{"formula": "hexagonal WSe2(0001) with a cubic HgF2(111) overlayer", "xc": "r2SCAN+rVV10", "work of separation [J/m²]": 0.410, "minimum interfacial distance [Å]": 2.96, "interface dipole potential [eV]": 1.43}
{"formula": "Pm-3m Fe4N(111) on Fm-3m Pt(111)", "xc": "r2SCAN+rVV10", "work of separation [J/m²]": 5.31, "minimum interfacial distance [Å]": 2.57, "work function difference (Fe4N minus Pt) [eV]": -1.31}
{"formula": "I4/mmm In(001) on C2/m Nb6C5(021), fit 2", "xc": "r2SCAN+rVV10", "work of separation [J/m²]": 2.05, "minimum interfacial distance [Å]": 2.31, "work function difference (In minus Nb6C5) [eV]": 0.705}
{"formula": "rhombohedral LaCuO2(01-12) with a cubic TiN(100) overlayer", "xc": "r2SCAN+rVV10", "remark": "this method failed a lab check: work of separation", "work of separation [J/m²]": 1.06}
{"formula": "F-43m ZnSe(110) on Fd-3m La2Zr2O7(110)", "xc": "r2SCAN+rVV10", "work of separation [J/m²]": 0.711, "minimum interfacial distance [Å]": 1.96, "interface dipole potential [eV]": 1.59}
{"formula": "F-43m BN(110) on Pnma Cd2GeAs4(001)", "xc": "r2SCAN+rVV10", "work of separation [J/m²]": 0.392, "minimum interfacial distance [Å]": 2.28, "interface dipole potential [eV]": 0.917}
{"formula": "cubic Mg3P2(100) with a B2 NdHg(100) overlayer", "xc": "r2SCAN+rVV10", "remark": "this method failed a lab check: work of separation", "work of separation [J/m²]": 1.94}
{"formula": "tetragonal CuInSe2(101) with a tetragonal Ba2ZrO4(110) overlayer", "xc": "r2SCAN+rVV10", "work of separation [J/m²]": 1.10, "minimum interfacial distance [Å]": 2.08, "interface dipole potential [eV]": -1.13}
{"formula": "TiO2(110) (P42/mnm) with a CrVO4-type InVO4(010) overlayer", "xc": "r2SCAN+rVV10", "work of separation [J/m²]": 0.665, "minimum interfacial distance [Å]": 2.04, "interface dipole potential [eV]": 0.191}
{"formula": "TiO2(110) (P42/mnm) with a cubic SrZrO3(110) overlayer, lattice match 2", "xc": "r2SCAN+rVV10", "work of separation [J/m²]": 1.33, "minimum interfacial distance [Å]": 1.81, "interface dipole potential [eV]": -1.70}
{"formula": "rhombohedral Sb2Te3(0001) with a rhombohedral MgTiO3(0001) overlayer", "xc": "r2SCAN+rVV10", "work of separation [J/m²]": 0.387, "minimum interfacial distance [Å]": 3.08, "interface dipole potential [eV]": 0.135}
{"formula": "Fm-3m HfB12(110) on Im-3m W(110)", "xc": "r2SCAN+rVV10", "work of separation [J/m²]": 5.73, "minimum interfacial distance [Å]": 2.12, "work function difference (HfB12 minus W) [eV]": 0.137}